| formula | method | remark | N(E) within ~0.2 eV of E_F [states/eV per atom] | electron spin polarization in an energy window around E_F [%] |
|---|---|---|---|---|
| rhombohedral vanadium(III) oxide | GGA-PBEsol | doubtful | 0.304 | 19.76 |